Computed values

At the PBEsol level, ScNiSb [F-43m] (on the lattice of ScPtSb) shows a net spin moment of 0.00 μB per atom.
At the vdW-DF-C09 level, SnZrSe4 [P-3m1] shows a G_H of 25.11 GPa, a VRH Young's modulus of 62.93 GPa, an elastic stiffness coefficient c11 of 115.3 GPa, an elastic stiffness coefficient c12 of 28.69 GPa, an elastic stiffness coefficient c13 of 17.62 GPa and an elastic stiffness coefficient c33 of 53.57 GPa.
At the RPBE level, a 2D sheet of ordered MoS0.5Se1.5 (uniaxial strain ε_xx = +4%, x ∥ shortest lattice vector) (remark: doubtful) shows an E_vac − E_VBM of 5.21 eV.
At the PBEsol level, GeSc4Te7 [P-3m1] shows a hole effective mass (harmonic mean over directions) of 0.433 mₑ.
At the PBEsol+D3(BJ) level, ordered In0.5Ga0.5As0.5Sb0.5 [P3m1] shows a near-Fermi-level density of states (DOS, window half-width ≈ 0.2 eV) of 0.111 states/eV per atom.
According to PBE, GaAlBAs3 [P3m1] (-0.8% biaxial strain in the (0001) plane) has an a of 3.809 angstrom, a lattice constant c of 9.586 angstrom, a crystallographic density D_x of 4.581 g cm⁻³, an avg. NN distance r_NN of 2.278 angstrom, a d_min(Al–first shell) of 2.399 angstrom and a maximum first-shell Al–neighbour separation r_max of 2.457 angstrom.
At the PBEsol level, GeMoO5 [Pmn21] (+3% uniaxial strain along [010], other dimensions held) (remark: doubtful) shows a strain energy of 12.71 meV per atom.
At the PBE level, AlTi2La3O9 [P-3m1] (+3% [0001]/[11-20] shear strain) shows an avg. NN distance r_NN of 2.075 angstrom, a d_min(Al–first shell) of 1.872 angstrom and a maximum first-shell Al–neighbour separation r_max of 1.925 angstrom.
According to r2SCAN, SnZr3O8 [Immm] has a lowest zone-centre optic mode frequency (negative when imaginary) of 69.30 cm⁻¹, a mean electronic dielectric constant ε_∞ of 4.505 and a long-wavelength index of refraction (isotropic average) of 2.123.
At the PET-MAD-S 1.6+D3(BJ) (machine-learned potential) level, Cs2SnBr3I3 [Fmm2] (-1.2% biaxial strain in the (100) plane) shows a mean atomic volume of 38.9 A^3/atom.
At the r2SCAN level, Pb7Si [P3m1] shows a mean atomic volume of 38.8 A^3/atom.
According to HSE06, Al2ScLuO6 [I-42m] has a computed direct gap E_g,dir of 4.766 eV.
At the LDA level, B2 PdMg shows a bulk modulus B_0 of 114 GPa.
Experimentally, TiO2 (anatase, I41/amd) has a smallest direct gap of 3.5 eV. At the PBEsol level, alpha-PbO2-type TiO2 shows a computed direct gap E_g,dir of 2.716 eV.
At the HSE06 level, ordered Hf0.75Zr0.25Se1.25Te0.75 [Pm] ((001) plane strained biaxially by -1.5%) shows a computed energy band gap of 0.00 eV.
According to PBE+D3(BJ), AlCuCl4 [P2/m] (uniaxial ε_[100] = +2.4%, ε_⊥ = 0) (remark: doubtful) has a hole effective mass (harmonic mean over directions) of 4.913 mₑ.
According to r2SCAN, ordered CdSe0.375Te0.625 [Pm] (Pm ordered phase, 50% dissimilar pairs) has a ΔE relative to the Pm ordered structure (46% unlike pairs) of -4.593 meV per atom.
According to LAK, a sheet of GeBiSbS4 (+1.6% biaxial strain in its plane) has a computed energy band gap of 0.29 eV.
At the r²SCAN+D3(BJ) level, ReMo3S8 [Pmm2] shows a maximum first-shell Re–neighbour separation r_max of 2.401 angstrom.
According to HSE06@PBE, SnMgO2 [P3m1] has a computed direct gap E_g,dir of 1.687 eV.
According to SevenNet-l3i5+D3(BJ) (machine-learned potential), AlInO3 [R32] ((10-10) plane strained biaxially by +2%) has a strain energy of 7.932 meV per atom and an average in-plane normal stress (+ tensile, − compressive) of 5.847 GPa.
According to PET-OMat-S (machine-learned potential), ordered Hg0.5Cd0.5Se0.5Te0.5 [P2221] has an energy per atom referenced to the Pmm2 atomic arrangement of -0.710 meV per atom.
At the SevenNet-l3i5 (machine-learned potential) level, V2WCN2 [Pm] (remark: without LO-TO splitting) shows a maximum zone-center phonon frequency (no LO-TO splitting) of 725 cm⁻¹.
At the PBE level, PbSi2Ge3 [Cm] (remark: without LO-TO splitting) shows a maximum zone-center phonon frequency (no LO-TO splitting) of 372 cm⁻¹.